## Zr<sub>4</sub>IrAg [P4/mmm]
r²SCAN results
hyperbolic spectral bandwidth Δ(ħω): 0.00 eV
average interband contribution to Im(ε) in the 800–2500 nm range: 46

## Nb<sub>3</sub>CoAl<sub>2</sub>C [Fd-3m]
r²SCAN results
EFG tensor eigenvalue V<sub>zz</sub> for Nb: -10.1 ×10²¹ V/m²
electric field gradient asymmetry η at the niobium nucleus: 0.22
magnitude of the Nb quadrupole coupling constant: 78.2 MHz
highest nuclear quadrupole resonance frequency of niobium: 13.0 MHz
EFG tensor eigenvalue V<sub>zz</sub> for Co: -4.68 ×10²¹ V/m²
electric field gradient asymmetry η at the cobalt nucleus: 0.00

## La<sub>2</sub>Pd<sub>6</sub>Al [R-3m]
r²SCAN results
mean atomic volume: 19 Å3/atom

## ScRh4CuAl2 [P4/mmm]
r²SCAN results
spectral position of the reflectivity minimum: 650 nm
R at the reflectance dip: 50 %

## RbPu(AsO4)2 [P-1]
r²SCAN results
spacing between the uppermost valence band and the next one of like spin: 0.04 eV

## TlGdMnS<sub>3</sub> [Cmcm]
r2SCAN+rVV10 results
magnetization M: 0.0 μ_B/atom

## BaMgBr<sub>4</sub> [I4<sub>1</sub>/a]
r2SCAN+rVV10 results
number of electrons in occupied 5p states per Ba atom: 6.0
centre of gravity of the occupied Ba 5p states with respect to the top of the valence band: -11.20 eV
number of electrons in occupied 4p states per Br atom: 5.8
centre of gravity of the occupied Br 4p states with respect to the top of the valence band: -1.25 eV

## Ta<sub>3</sub>W<sub>5</sub> [Im-3m]
r²SCAN results
compression modulus: 276 GPa